Relaxed structures from a DFT study of randomly placed F atoms on Rh sites in RhAl (Pm-3m); 6.1 per 100 lattice sites, or 12% of the Rh sites

They can include metastable forms, forms that only their symmetry keeps from distorting, and reference structures, such as a clean host or a free molecule. Many lattices were held, and may come from another functional. Learned potentials proposed many of the starting structures, and made any amorphous part.

A periodic cell (106 Al, 13 F and 93 Rh atoms), relaxed in PBEsol with the lattice free:
212
Lattice="0.0022 -11.872 5.9985 2.965 -5.8945 -11.9132 14.9548 2.9664 3.0013" pbc="T T T"
Al 4.486 -7.353 -10.463
Rh 3.026 -11.605 -9
Rh 2.985 -5.895 -8.959
Rh 5.964 -5.847 -8.979
Rh 5.962 -8.854 -8.947
Rh 8.921 -5.949 -8.91
Rh 11.887 -5.895 -8.869
Rh 3.052 -8.771 -8.782
Al 16.397 -4.339 -7.569
Al 13.453 -4.401 -7.456
Al 4.469 -13.389 -7.393
Al 4.504 -10.326 -7.435
Al 7.435 -10.345 -7.432
Al 10.421 -10.35 -7.395
Al 10.433 -7.377 -7.392
Al 13.433 -7.378 -7.402
Al 4.563 -7.28 -7.381
Al 7.396 -7.318 -7.374
Al 7.424 -4.467 -7.378
Al 4.443 -4.427 -7.449
Al 10.426 -4.415 -7.414
F 5.938 -3.557 -6.639
F 6.242 -14.053 -6.058
Rh 8.88 -11.881 -6.031
Rh 2.989 -11.825 -5.987
Rh 14.97 -8.874 -5.96
Rh 2.996 -8.846 -5.966
Rh 2.968 -5.896 -5.974
Rh 14.986 -5.874 -5.983
Rh 8.988 -2.895 -5.978
Rh 11.998 -2.941 -5.965
Rh 3.03 -17.667 -5.876
Rh 2.962 -14.74 -5.858
Rh 11.856 -11.845 -5.903
Rh 5.926 -11.696 -5.868
Rh 8.94 -8.865 -5.899
Rh 11.938 -8.864 -5.9
Rh 5.978 -8.839 -5.934
Rh 9.002 -5.884 -5.919
Rh 11.975 -5.891 -5.904
Rh 2.945 -2.986 -5.902
Rh 14.965 -2.933 -5.892
F 6.068 -5.228 -5.214
Al 7.42 -16.303 -4.507
Al 4.509 -16.214 -4.481
Al 7.428 -13.347 -4.483
Al 16.467 -10.353 -4.467
Al 13.454 -10.34 -4.453
Al 4.502 -7.363 -4.484
Al 13.461 -7.372 -4.46
Al 16.446 -7.355 -4.472
Al 4.49 -4.43 -4.454
Al 13.465 -1.466 -4.463
Al 16.456 -1.475 -4.457
Al 13.458 -13.397 -4.401
Al 4.393 -13.274 -4.395
Al 10.408 -13.284 -4.42
Al 7.51 -10.414 -4.382
Al 10.421 -10.385 -4.419
Al 4.436 -10.329 -4.424
Al 7.451 -7.364 -4.447
Al 10.459 -7.377 -4.429
Al 1.485 -4.463 -4.426
Al 10.428 -4.354 -4.413
Al 13.466 -4.417 -4.449
Al 16.446 -4.4 -4.447
Al 10.447 -1.501 -4.431
Al 7.555 -4.325 -4.337
Rh 5.928 -14.732 -3.052
F 9.359 -12.496 -2.997
Rh 15.035 -11.687 -2.955
Rh 5.985 -8.88 -2.982
Rh 11.948 -8.877 -2.951
Rh 2.98 -8.817 -3.038
Rh 14.954 -8.808 -3.001
Rh 3.004 -5.924 -2.998
Rh 8.96 -5.915 -2.952
Rh 14.949 -5.904 -2.973
Rh 11.993 -2.941 -2.963
Rh 15.011 -0.128 -2.981
Rh 8.778 -14.966 -2.906
Rh 2.998 -14.781 -2.876
Rh 11.757 -14.818 -2.939
F 14.476 -14.245 -2.938
Rh 2.91 -11.787 -2.898
Rh 5.91 -11.845 -2.944
Rh 12.106 -11.832 -2.938
Rh 8.977 -8.883 -2.941
Rh 11.951 -5.898 -2.946
Rh 2.931 -2.974 -2.91
Rh 5.895 -3.033 -2.892
Rh 14.951 -3 -2.906
Rh 5.978 -5.968 -2.77
F 8.987 -1.937 -2.665
Al 13.495 -13.368 -1.472
Al 7.43 -13.293 -1.468
Al 10.428 -13.285 -1.481
Al 7.487 -10.396 -1.502
Al 10.461 -10.39 -1.469
Al 13.474 -10.349 -1.458
Al 1.505 -7.399 -1.467
Al 10.474 -7.411 -1.451
Al 13.454 -7.394 -1.477
Al 16.457 -7.375 -1.478
Al 7.514 -4.409 -1.463
Al 10.432 -4.385 -1.499
Al 13.46 -4.433 -1.45
Al 16.448 -4.42 -1.47
Al 4.461 -1.489 -1.494
Al 7.524 -1.526 -1.54
Al 10.459 -1.486 -1.469
Al 4.468 -13.304 -1.407
Al 16.461 -13.308 -1.424
Al 1.443 -10.352 -1.394
Al 4.478 -10.296 -1.447
Al 16.449 -10.311 -1.424
Al 4.466 -7.406 -1.442
Al 7.515 -7.418 -1.438
Al 1.468 -4.46 -1.379
Al 4.421 -4.521 -1.382
Al 1.42 -1.536 -1.413
Al 13.474 -1.493 -1.439
F 3.023 -9.761 -0.313
Rh 8.891 -11.865 -0.043
Rh 11.926 -11.858 0.038
Rh 5.975 -11.791 0.043
Rh 14.956 -11.84 0.034
Rh 9.007 -8.948 0.047
Rh 11.986 -8.89 0.034
Rh 14.94 -8.866 -0.019
Rh 6.034 -8.841 -0.003
F 3.017 -7.279 -0.001
Rh 9.021 -5.926 0.024
Rh 11.969 -5.915 0.027
Rh 14.959 -5.921 0.005
Rh 3.032 -2.977 0.025
Rh 6.015 -2.965 0.044
Rh 11.953 -2.962 0.029
Rh 3.024 -0.013 -0.046
Rh 6.014 -0.018 -0.03
Rh 8.975 -0.034 0.037
Rh 11.965 0.01 0.039
Rh 14.935 -0.031 0.014
Rh 2.999 -12.023 0.12
Rh 6.036 -5.937 0.086
Rh 8.987 -2.993 0.124
Rh 14.952 -2.969 0.078
Al 7.249 -13.53 1.385
Al 1.502 -7.472 1.448
Al 1.635 -4.558 1.386
Al 4.483 -13.427 1.547
Al 13.49 -10.372 1.538
Al 4.467 -7.442 1.452
Al 7.515 -7.43 1.508
Al 10.46 -7.402 1.511
Al 13.465 -7.411 1.521
Al 4.466 -4.487 1.478
Al 13.431 -4.455 1.519
Al 7.487 -4.426 1.532
Al 4.503 -1.483 1.484
Al 7.476 -1.49 1.533
Al 10.443 -1.491 1.53
Al 7.47 1.429 1.517
Al 10.47 1.488 1.515
Al 1.452 -13.343 1.569
Al 1.282 -10.41 1.559
Al 10.466 -10.407 1.569
Al 4.577 -10.334 1.595
Al 7.399 -10.317 1.627
Al 16.411 -10.343 1.593
Al 10.468 -4.459 1.555
Al 13.478 -1.444 1.557
Al 13.422 1.506 1.606
F 9.45 -11.859 2.29
Rh 2.945 -8.938 2.929
Rh 5.976 -11.97 3.009
Rh 2.932 -11.806 3.015
F 14.302 -9.359 3.025
Rh 8.986 -8.859 3.022
Rh 11.847 -8.876 2.971
Rh 11.944 -5.961 3.034
Rh 8.938 -5.918 3.025
Rh 14.897 -5.946 2.968
Rh 5.981 -5.786 2.953
Rh 11.938 -2.99 3.006
Rh 14.911 -3.05 3.023
Rh 5.964 -2.936 3.037
Rh 11.853 -0.025 2.971
Rh 12.105 -11.868 3.084
Rh 3.014 -6.047 3.082
Rh 8.96 -2.96 3.079
F 5.919 -8.17 3.288
F 14.682 -0.006 3.823
Al 7.533 -10.453 4.411
Al 13.488 -1.435 4.401
Al 4.532 -10.412 4.48
Al 10.46 -10.431 4.498
Al 13.535 -10.372 4.525
Al 1.475 -10.313 4.514
Al 4.513 -7.593 4.479
Al 7.455 -7.5 4.485
Al 10.444 -7.426 4.517
Al 10.453 -4.47 4.521
Al 13.458 -4.509 4.519
Al 13.513 -7.405 4.554
Rh 11.997 -8.916 5.915
Rh 9.015 -8.941 6.002
Rh 11.847 -5.991 6.019
F 14.593 -5.195 6.035
Rh 6.088 -8.979 6.096
Rh 14.923 -8.957 6.136
Al 13.499 -7.41 7.493

A periodic cell (106 Al, 13 F and 93 Rh atoms), relaxed in PBEsol with the lattice free:
212
Lattice="-2.9712 11.8922 5.9337 2.9933 -5.9731 11.9325 14.902 2.9784 0.0122" pbc="T T T"
Al 1.467 1.514 1.462
Al 4.502 1.472 1.495
Al 7.53 1.47 1.456
Al 10.467 1.527 1.461
Al 7.486 4.468 1.461
Al 10.46 4.486 1.477
Al 13.459 4.503 1.478
Rh 0.023 5.901 2.921
Rh 3.013 5.922 2.93
Rh 9.007 5.949 2.876
Rh 2.989 0.004 3.006
Rh 6.006 0.018 2.966
Rh 2.997 2.96 2.961
Rh 5.996 2.972 2.983
Rh 8.973 2.966 2.967
Rh 11.952 3.03 2.996
Rh 14.913 2.987 2.999
Rh 6.024 5.956 2.964
Rh 11.957 5.971 2.998
Rh 0.029 2.927 3.104
Al 4.497 4.443 4.439
Al 1.521 7.409 4.438
Al 4.499 7.428 4.439
Al 10.465 10.416 4.419
Al 1.48 -1.489 4.472
Al 4.5 -1.514 4.529
Al 1.509 1.473 4.509
Al 4.498 1.488 4.48
Al 7.46 1.471 4.497
Al 10.535 1.504 4.494
Al 13.376 1.487 4.48
Al 1.505 4.449 4.459
Al 7.517 4.449 4.477
Al 10.424 4.512 4.512
Al 13.434 4.487 4.52
Al -1.482 7.401 4.459
Al 7.551 7.399 4.492
Al 10.429 7.419 4.477
Al 13.445 7.437 4.489
Al 7.442 10.482 4.514
F 8.226 5.911 5.607
Rh 14.849 0.005 5.829
F 11.12 0.373 5.941
Rh 8.986 2.872 5.944
Rh 3.02 2.967 5.941
Rh 2.945 5.942 5.876
Rh 0 5.953 5.95
Rh 3.019 8.945 5.869
Rh 8.976 9 5.882
Rh 2.889 11.883 5.879
Rh 11.965 11.874 5.916
Rh 9.016 11.953 5.891
Rh 11.933 14.851 5.946
Rh 2.964 -0.01 5.977
Rh 5.905 0.012 5.99
Rh 0.065 2.98 6.046
Rh 6.012 3.001 5.995
Rh 14.897 2.961 5.992
Rh 11.949 3.097 5.983
Rh 5.8 5.9 5.985
Rh 11.965 6.01 5.965
Rh 6.059 8.84 6.02
Rh 0.024 8.935 5.982
Rh 11.913 8.929 5.956
Rh -0.045 11.916 5.955
Rh 8.739 -0.117 6.082
F 5.646 11.877 6.628
Al 4.481 -1.525 7.41
Al 13.405 1.422 7.445
Al 10.371 4.453 7.431
Al 10.37 7.407 7.384
Al 1.505 7.488 7.385
Al 4.499 7.502 7.399
Al -1.491 10.413 7.427
Al 1.49 10.445 7.416
Al 13.41 10.419 7.439
Al 4.495 10.453 7.365
Al 7.486 10.473 7.39
Al 10.456 13.411 7.408
Al 7.4 -1.612 7.512
Al 1.424 -1.526 7.462
Al 10.464 -1.536 7.512
Al 13.376 -1.371 7.454
Al 1.574 1.522 7.522
Al 4.433 1.513 7.492
Al 7.514 1.512 7.509
Al 10.415 1.499 7.523
Al 1.562 4.44 7.497
Al 4.435 4.42 7.491
Al 7.566 4.423 7.482
Al 13.428 4.49 7.479
Al 7.601 7.464 7.465
Al 13.412 7.458 7.467
Al 10.39 10.371 7.463
F 15.521 0.053 8.601
Rh 3.029 6.128 8.702
Rh 8.958 11.946 8.827
Rh 3.139 -3.077 8.893
Rh 3.006 -0.162 8.943
Rh 5.964 0.009 8.897
Rh 11.996 2.948 8.926
Rh 6.005 2.994 8.938
Rh 14.961 3.072 8.949
Rh 11.857 5.947 8.928
Rh 0.045 6 8.922
Rh 6.031 6.014 8.901
Rh -0.014 8.949 8.924
Rh 11.932 8.93 8.926
Rh 2.938 8.999 8.879
Rh 5.816 9.029 8.936
Rh 11.901 11.896 8.865
Rh 9.023 -3.066 8.968
Rh 8.928 -0.097 8.955
Rh 11.887 -0.001 8.992
Rh 8.981 5.879 8.975
Rh 14.856 6.017 8.966
F 8.239 8.563 8.976
Rh 6.076 11.882 9.158
F 3.007 2.736 10.168
F 9.04 2.905 10.221
Al 4.598 -1.62 10.333
Al 7.456 -1.586 10.383
Al 10.462 -1.526 10.446
Al 13.503 -1.415 10.38
Al 7.47 1.419 10.37
Al 16.397 1.395 10.394
Al 1.551 1.537 10.394
Al 4.444 1.495 10.368
Al 10.404 1.492 10.429
Al 13.502 1.453 10.362
Al 10.448 4.397 10.432
Al 1.274 4.479 10.43
Al 4.686 4.516 10.372
Al 7.498 4.486 10.407
Al 13.427 4.465 10.414
Al 1.496 7.513 10.4
Al 4.507 7.492 10.431
Al 7.523 7.464 10.441
Al 10.427 7.495 10.412
Al 13.349 7.46 10.431
Al 10.32 10.423 10.392
Al 13.396 10.415 10.402
Al 4.501 -4.402 10.47
Al 16.488 -1.425 10.524
Al 4.394 10.353 10.496
Al 7.59 10.415 10.481
F 2.974 5.004 10.712
F 2.951 7.275 11.649
Rh 5.901 2.937 11.821
Rh 9.035 -3.066 11.929
Rh 6.074 -3.005 11.939
Rh 12 -2.918 11.928
Rh 14.947 -2.942 11.918
Rh 8.954 -0.085 11.889
Rh 5.971 -0.035 11.885
Rh 11.924 0.042 11.892
Rh 14.89 -0.001 11.949
Rh 3.029 0.102 11.862
Rh 11.986 2.973 11.876
Rh 15.002 2.954 11.901
Rh 6.045 5.919 11.93
Rh 11.921 5.948 11.911
Rh 14.868 5.938 11.917
Rh -0.056 5.959 11.923
Rh 9.013 5.967 11.879
Rh -0.019 8.896 11.912
Rh 6.039 8.879 11.917
Rh 11.877 8.968 11.921
Rh 8.994 8.929 12.001
F 3.032 -2.302 12.294
F 8.347 2.935 12.496
F 3.004 3.823 12.56
Al 4.499 -1.574 13.366
Al 7.516 -1.527 13.396
Al 4.498 1.45 13.383
Al 7.521 1.433 13.386
Al 16.451 1.408 13.396
Al 1.542 1.473 13.365
Al 10.457 1.479 13.361
Al 13.455 1.491 13.384
Al 7.544 4.437 13.382
Al 10.463 4.409 13.364
Al 13.443 4.423 13.391
Al 1.481 4.475 13.393
Al 4.522 4.473 13.398
Al 1.559 7.338 13.361
Al 4.546 7.362 13.442
Al 7.536 7.412 13.411
Al 10.474 7.426 13.425
Al 13.401 7.433 13.404
Al 13.323 10.44 13.439
F 3.108 8.803 13.465
Rh 5.998 2.936 14.811
Rh 11.961 2.929 14.853
Rh 14.946 2.949 14.891
Rh 3.005 5.889 14.921
Rh 6.016 5.897 14.901
Rh 8.992 5.905 14.852
Rh 11.96 5.888 14.881
Rh 14.95 5.933 14.859
Rh 0.022 5.954 14.89
Rh 9.038 8.908 14.946
Rh 11.962 8.866 14.91
Rh 3.008 2.852 15.023
Rh 9.051 2.944 15.07
Al 4.459 7.439 16.324
Al 1.509 4.434 16.381
Al 4.483 4.422 16.365
Al 7.525 4.447 16.391
Al 7.562 7.361 16.412
Al 10.443 7.377 16.432
Al 13.461 7.422 16.359

A periodic cell (106 Al, 13 F and 93 Rh atoms), relaxed in PBEsol with the lattice free:
212
Lattice="0.0048 -5.9573 11.9551 -8.8967 8.9164 5.9642 -11.88 -8.9287 -2.99" pbc="T T T"
Al -10.374 -7.578 -1.506
Rh -8.88 -6.009 -0.058
Rh -11.87 -9.005 0.047
Rh -11.895 -6.037 -0.029
Rh -5.93 -3.037 -0.015
Rh -14.823 -5.917 0.074
Rh -8.852 -3.022 0.054
Rh -0.121 -0.043 0.063
Al -4.443 -1.523 1.393
Al -4.325 1.517 1.434
Al -13.416 -7.527 1.456
Al -10.379 -7.469 1.477
Al -13.338 -4.485 1.482
Al -10.363 -4.518 1.471
Al -4.453 -4.517 1.531
Al -16.322 -4.447 1.494
Al -13.318 -1.504 1.452
Al -10.356 -1.528 1.47
Al -7.358 -1.524 1.524
Al -1.541 -1.542 1.503
Al -7.357 -4.475 1.552
Al -1.617 1.328 1.593
Rh -11.875 -3.003 2.942
F -5.716 -1.601 2.926
Rh -14.759 -0.028 2.947
Rh -11.829 -0.004 2.924
Rh -8.918 -8.958 2.991
Rh -11.884 -8.949 3.014
Rh -5.959 -6.076 2.982
Rh -14.825 -5.976 3.024
Rh -11.87 -5.987 2.969
Rh -8.882 -5.981 2.985
Rh -17.806 -3.011 2.994
Rh -14.839 -2.999 2.964
Rh -8.893 -2.997 3.013
F -3.342 -1.438 2.978
Rh -8.861 -0.063 2.971
F -4.634 0.459 2.966
Rh -8.809 2.878 2.985
Rh -5.908 3.061 2.999
F -4.352 -3.496 3.071
F -17.832 0.635 3.395
Al -10.376 -4.485 4.449
Al -7.288 -4.411 4.407
Al -19.283 -1.502 4.443
Al -16.338 -1.474 4.415
Al -13.327 -1.506 4.427
Al -10.363 -1.51 4.445
Al -7.33 1.41 4.432
Al -16.248 1.499 4.35
Al -13.359 1.518 4.401
Al -13.355 4.4 4.399
Al -13.364 -10.427 4.518
Al -10.407 -10.433 4.508
Al -13.359 -7.462 4.509
Al -10.4 -7.471 4.469
Al -7.39 -7.509 4.458
Al -16.323 -4.487 4.461
Al -13.347 -4.484 4.458
Al -7.365 -1.505 4.477
Al -1.49 -1.506 4.505
Al -10.34 1.45 4.461
Al -4.424 1.473 4.492
Al -10.344 4.412 4.478
Al -7.391 4.447 4.483
Al -4.562 -4.57 4.582
Al -4.444 -1.498 4.554
Rh -8.906 -8.938 5.939
Rh -9.042 -5.985 5.933
Rh -14.822 -2.997 5.926
Rh -11.841 -2.997 5.903
Rh -14.83 -0.018 5.894
Rh -11.848 -0.025 5.875
Rh -11.912 -11.874 6.001
Rh -14.839 -8.953 6.045
Rh -11.871 -8.902 6.019
Rh -14.841 -5.966 5.99
Rh -11.906 -5.956 5.971
Rh -17.787 -3 5.957
Rh -8.85 -3.018 5.972
Rh -5.9 -2.896 6.023
Rh -2.954 -2.927 5.991
Rh -8.871 -0.026 5.966
Rh -5.915 0.014 6.02
Rh -2.963 -0.006 6.027
Rh -14.823 2.949 5.972
Rh -11.864 2.926 5.99
Rh -8.883 2.941 5.959
Rh -5.917 2.937 5.969
Rh -11.88 5.848 5.96
Rh -8.897 5.921 5.975
Rh -17.776 -0.087 6.059
F -6.675 -5.878 6.275
Al -7.248 -7.422 7.399
Al -4.483 -4.493 7.429
Al -13.346 -1.53 7.39
Al -10.359 -1.515 7.429
Al -16.31 1.436 7.432
Al -13.35 1.426 7.438
Al -13.429 -10.488 7.496
Al -10.395 -10.429 7.46
Al -10.329 -7.461 7.487
Al -16.318 -7.428 7.495
Al -13.341 -7.444 7.514
Al -16.314 -4.472 7.457
Al -13.329 -4.476 7.452
Al -10.353 -4.467 7.467
Al -1.436 -4.501 7.49
Al -7.346 -4.444 7.464
Al -19.289 -1.534 7.473
Al -16.293 -1.529 7.455
Al -7.399 -1.485 7.507
Al -4.432 -1.486 7.532
Al -10.39 1.436 7.456
Al -7.417 1.469 7.479
Al -4.436 1.469 7.5
Al -10.446 4.448 7.505
Al -7.418 4.443 7.453
Rh -11.903 -0.133 8.821
Rh -8.872 -11.821 8.907
F -14.101 -11.638 8.922
Rh -17.799 -5.954 8.933
Rh -3.183 -6.048 8.912
Rh -8.809 -5.845 8.937
Rh -14.821 -3.003 8.909
Rh -11.851 -3.012 8.887
Rh -2.96 -3.048 8.946
Rh -14.823 -0.085 8.909
Rh -8.911 2.966 8.907
Rh -11.681 -12.043 8.961
Rh -12.047 -9.084 8.979
F -7.332 -9.017 9.021
Rh -14.901 -8.831 8.999
F -9.645 -8.461 8.973
Rh -11.813 -5.975 8.964
Rh -14.806 -5.901 8.971
Rh -5.946 -5.944 9.032
Rh -17.816 -3.007 8.952
Rh -5.903 -2.962 9.02
Rh -8.893 -2.923 8.985
Rh -8.913 0 8.994
Rh -5.919 0.007 9.016
Rh -11.874 2.805 8.99
Rh -5.929 2.967 8.951
Rh -8.914 5.925 8.957
Al -13.437 -10.516 10.445
Al -7.416 -10.449 10.41
Al -4.514 -7.594 10.358
Al -7.375 -7.489 10.414
Al -16.317 -4.477 10.439
Al -16.346 -1.548 10.424
Al -7.422 4.448 10.426
Al -10.454 4.473 10.403
Al -10.373 -10.481 10.474
Al -10.316 -7.476 10.468
Al -16.301 -7.403 10.482
Al -13.322 -7.446 10.454
Al -1.506 -4.55 10.475
Al -19.317 -4.513 10.475
Al -7.389 -4.458 10.477
Al -4.403 -4.454 10.514
Al -13.269 -4.435 10.492
Al -10.378 -4.44 10.481
Al -13.327 -1.558 10.456
Al -10.432 -1.516 10.526
Al -7.381 -1.494 10.488
Al -4.417 -1.528 10.537
Al -10.381 1.482 10.465
Al -7.408 1.461 10.462
Al -13.394 1.446 10.555
F -11.265 0.193 11.433
F -11.915 -1.932 11.832
Rh -11.831 -9.002 11.917
Rh -3.026 -6.066 11.872
Rh -11.817 -5.999 11.931
Rh -8.854 -5.985 11.936
Rh -17.76 -5.923 11.928
Rh -14.874 -3.033 11.873
Rh -14.864 -0.144 11.889
Rh -8.856 2.943 11.858
Rh -14.82 -8.901 11.958
Rh -5.92 -6.004 11.956
Rh -14.775 -5.94 11.96
Rh -17.849 -3.02 11.97
Rh -8.853 -2.985 11.968
Rh -5.903 -3.015 11.997
Rh -8.74 -0.043 12.037
Rh -5.869 -0.001 11.992
Rh -11.831 3.051 11.968
Rh -8.898 5.91 11.955
Al -19.384 -4.641 13.348
Al -10.372 -4.457 13.382
Al -13.303 -4.369 13.415
Al -13.324 -1.557 13.406
Al -16.323 -1.51 13.427
Al -13.356 1.307 13.353
Al -10.353 1.444 13.436
Al -16.351 -7.371 13.491
Al -7.317 -4.553 13.489
Al -16.22 -4.424 13.473
Al -10.306 -1.565 13.501
Al -7.348 -1.502 13.485
Al -4.407 -1.497 13.462
Al -7.417 1.54 13.509
F -9.68 3.005 14.702
F -14.642 -1.783 14.934
Rh -11.785 -0.08 14.911
Rh -11.766 -3.026 14.965
Rh -8.836 -0.07 14.969
Rh -5.907 0.083 14.981
Al -10.377 1.407 16.429
Al -7.42 1.569 16.464

A periodic cell (106 Al, 13 F and 93 Rh atoms), relaxed in PBEsol with the lattice free:
212
Lattice="-0.0014 -5.954 11.9509 -8.9047 8.9212 5.9715 -11.8733 -8.9234 -2.9825" pbc="T T T"
Al -10.381 -7.576 -1.494
Rh -8.883 -6.006 -0.057
Rh -11.898 -6.028 -0.024
Rh -5.933 -3.035 0.015
Rh -11.857 -8.996 0.064
Rh -14.818 -5.899 0.081
Rh -8.869 -3.03 0.057
Rh -0.132 -0.071 0.087
Al -4.439 -1.524 1.4
Al -4.321 1.506 1.44
Al -13.413 -7.521 1.458
Al -10.376 -7.465 1.481
Al -13.343 -4.475 1.49
Al -10.369 -4.516 1.477
Al -4.443 -4.523 1.536
Al -16.326 -4.438 1.5
Al -13.325 -1.495 1.461
Al -10.365 -1.523 1.476
Al -7.402 -1.523 1.49
Al -1.575 -1.547 1.537
Al -7.356 -4.468 1.559
Al -1.607 1.341 1.573
F -3.081 -1.473 2.844
Rh -11.877 -2.997 2.949
Rh -11.831 0 2.932
Rh -8.912 -8.953 2.992
Rh -11.888 -8.947 3.015
Rh -5.958 -6.068 2.975
Rh -14.83 -5.975 3.027
Rh -11.873 -5.982 2.972
Rh -8.881 -5.976 2.985
Rh -17.814 -3.003 2.998
Rh -14.844 -2.99 2.972
Rh -8.891 -2.991 3.018
F -5.484 -1.613 3.011
Rh -8.86 -0.063 2.978
Rh -14.766 -0.017 2.953
F -4.467 0.421 2.981
Rh -8.818 2.888 2.977
Rh -5.903 3.046 2.998
F -4.214 -3.523 3.078
F -17.865 0.641 3.38
Al -10.384 -4.479 4.448
Al -7.293 -4.409 4.412
Al -16.343 -1.466 4.422
Al -13.335 -1.497 4.434
Al -7.329 1.414 4.427
Al -16.264 1.495 4.361
Al -13.367 1.525 4.404
Al -13.364 4.398 4.432
Al -13.364 -10.425 4.519
Al -10.402 -10.423 4.499
Al -13.363 -7.458 4.512
Al -10.405 -7.469 4.466
Al -7.395 -7.499 4.459
Al -16.326 -4.478 4.467
Al -13.355 -4.479 4.462
Al -19.283 -1.493 4.452
Al -10.37 -1.506 4.452
Al -7.387 -1.501 4.493
Al -1.511 -1.508 4.485
Al -10.345 1.455 4.459
Al -4.437 1.477 4.489
Al -10.346 4.408 4.478
Al -7.406 4.454 4.475
Al -4.593 -4.56 4.571
Al -4.467 -1.482 4.596
Rh -8.908 -8.932 5.939
Rh -9.058 -5.98 5.929
Rh -14.823 -2.989 5.934
Rh -11.849 -2.991 5.912
Rh -14.829 -0.011 5.907
Rh -11.856 -0.022 5.893
Rh -11.885 -11.832 5.992
Rh -11.873 -8.885 6.022
Rh -14.847 -5.958 5.996
Rh -11.914 -5.947 5.973
Rh -17.787 -2.993 5.965
Rh -8.862 -3.017 5.976
Rh -5.917 -2.897 6.034
Rh -2.968 -2.924 5.985
Rh -8.881 -0.018 5.973
Rh -5.931 0.025 6.029
Rh -2.972 -0.012 6.022
Rh -11.867 2.925 5.991
Rh -8.887 2.942 5.957
Rh -5.926 2.943 5.97
Rh -14.83 2.952 5.982
Rh -11.888 5.843 5.964
Rh -8.916 5.924 5.978
Rh -14.841 -8.948 6.051
Rh -17.772 -0.077 6.066
F -6.684 -5.882 6.252
Al -7.295 -7.403 7.391
Al -4.501 -4.501 7.438
Al -13.344 -1.515 7.408
Al -10.367 -1.512 7.429
Al -16.317 1.445 7.44
Al -13.346 1.426 7.45
Al -13.428 -10.492 7.498
Al -10.396 -10.419 7.465
Al -4.57 -7.627 7.476
Al -10.336 -7.453 7.491
Al -16.321 -7.417 7.501
Al -13.347 -7.435 7.517
Al -16.316 -4.462 7.465
Al -13.337 -4.47 7.457
Al -10.363 -4.466 7.468
Al -7.35 -4.453 7.461
Al -1.435 -4.521 7.49
Al -19.293 -1.529 7.482
Al -16.297 -1.525 7.462
Al -7.401 -1.482 7.507
Al -4.438 -1.487 7.538
Al -10.394 1.44 7.456
Al -7.42 1.477 7.483
Al -4.442 1.47 7.5
Al -10.438 4.441 7.501
Al -7.427 4.445 7.455
Rh -11.697 -12.057 8.945
Rh -8.881 -11.821 8.906
F -14.094 -11.611 8.942
Rh -3.177 -6.105 8.854
Rh -17.805 -5.946 8.941
Rh -8.826 -5.842 8.94
Rh -2.951 -3.053 8.942
Rh -14.82 -2.988 8.918
Rh -11.856 -3.005 8.894
Rh -14.826 -0.078 8.92
Rh -11.87 -0.12 8.888
Rh -8.913 2.956 8.919
Rh -12.058 -9.076 8.98
Rh -14.905 -8.819 9.003
F -9.662 -8.473 8.969
Rh -11.821 -5.967 8.97
Rh -14.811 -5.888 8.979
Rh -5.969 -5.948 9.042
Rh -17.819 -2.999 8.96
Rh -5.899 -2.97 9.023
Rh -8.884 -2.932 8.973
Rh -8.904 -0.007 8.982
Rh -5.927 0.007 9.019
Rh -11.867 2.787 8.997
Rh -5.935 2.969 8.954
Rh -8.91 5.925 8.96
F -7.348 -9.02 9.085
Al -13.447 -10.499 10.449
Al -7.425 -10.45 10.42
Al -4.517 -7.589 10.374
Al -7.387 -7.496 10.417
Al -1.475 -4.603 10.419
Al -16.319 -4.464 10.45
Al -16.351 -1.539 10.431
Al -7.436 4.442 10.434
Al -10.442 4.472 10.39
Al -10.394 -10.482 10.469
Al -10.326 -7.473 10.464
Al -16.311 -7.392 10.488
Al -13.332 -7.435 10.458
Al -19.324 -4.509 10.476
Al -7.391 -4.462 10.484
Al -4.393 -4.467 10.493
Al -13.268 -4.417 10.498
Al -10.386 -4.436 10.481
Al -13.298 -1.522 10.483
Al -10.384 -1.544 10.475
Al -7.37 -1.506 10.486
Al -4.42 -1.529 10.535
Al -13.419 1.442 10.53
Al -10.399 1.401 10.46
Al -7.412 1.467 10.471
Rh -3.032 -6.061 11.845
F -11.784 -1.701 11.824
Rh -11.843 -8.992 11.919
Rh -11.827 -5.99 11.933
Rh -8.87 -5.981 11.934
Rh -17.774 -5.916 11.928
Rh -14.854 -3.005 11.872
Rh -14.88 -0.125 11.909
F -11.484 0.706 11.896
Rh -8.897 2.923 11.877
Rh -11.864 3.148 11.935
Rh -14.833 -8.883 11.964
Rh -5.924 -6.004 11.967
Rh -14.782 -5.921 11.963
Rh -17.85 -3.013 11.969
Rh -8.844 -3.005 11.965
Rh -5.899 -3.017 11.995
Rh -8.776 -0.077 11.973
Rh -5.885 0.002 11.992
Rh -8.917 5.909 11.957
Al -19.345 -4.635 13.395
Al -10.379 -4.453 13.386
Al -13.3 -4.357 13.411
Al -10.364 -1.569 13.436
Al -16.357 -1.506 13.42
Al -10.407 1.378 13.392
Al -16.37 -7.354 13.495
Al -7.308 -4.559 13.501
Al -16.218 -4.404 13.472
Al -13.393 -1.556 13.468
Al -7.363 -1.5 13.475
Al -4.42 -1.49 13.463
Al -7.462 1.538 13.498
Rh -11.828 -0.103 14.936
Rh -8.88 -0.067 14.934
F -9.611 3.266 14.896
Rh -11.778 -3.016 14.957
F -14.67 -1.782 14.951
Rh -5.936 0.087 14.973
Al -10.401 1.404 16.415
Al -7.457 1.566 16.45
